Simulation summary

Compound  Space group  Case  Method  Remark  Result
aqueous cleavage of the Ga-O bond of Ga(OH)2(H2O)-OSn(OH)3 (a cluster model of an oxide of In, Ga, Zn or Sn, such as IGZO or ITO) by oxalic acid  -  3 further explicit waters, etchant at 1 mol/L, a path on which the metal first binds the new group  ωB97M-V/SMD//B3LYP-D4  this method missed its lab check; the metal has fewer neighbors than in many solids, so may react far more easily than its film; the metal may hold too few waters; ωB97M-V's barriers on metals are below measured ones; forms with a further bridge, which can be much lower, were left out  gas-phase electronic term ΔE‡_gas of the Gibbs energy of activation at 25 °C -2.6 kJ mol⁻¹; implicit-solvent correction to the activation free energy at 25 °C 44.7 kJ mol⁻¹; zero-point vibrational energy (ZPVE) contribution to the Gibbs energy of activation at 25 °C 2.7 kJ mol⁻¹; thermal contribution to the activation enthalpy (excluding zero-point energy) at 25 °C -3.4 kJ mol⁻¹; entropic contribution (−TΔS‡) to the Gibbs free energy of activation at 25 °C 7.1 kJ mol⁻¹
InGaZnO4  P2/m  Al on Zn's site next to a vacancy of Zn, with its cations ordered, net spin 1 μB at charge 0 and 0 μB at charge -1  HISS  one charge is never the lowest (negative U); the carrier changes its orbital on the way; from an extrapolated curve; such barriers missed their lab check, and real ones can be far lower  height of the crossing point above the initial-state minimum in the configuration coordinate diagram, hole capture at q = -1 0.00 eV
rearranged form of fluorinated wurtzite ZnO(10-10), with F  -  recoil ejection of O from the surface, kick 25° from the outward normal at a random open azimuth to the O atom, which has 3 O-Zn bonds to the surface and lies 1.73 Å below the highest atom, 1.34 nm² cell at 0 K  HSE06 on r2SCAN geometries  not checked against measurements  unrelaxed removal energy of neutral O (all atoms fixed) 6.41 eV
Bi1 Sb1 Te3  P2/m  Rh-on-Sb substitution (Rh$_{\mathrm{Sb}}$), an ordered alloy  HSE06  this method missed its lab check  sole stable charge state 0.00 e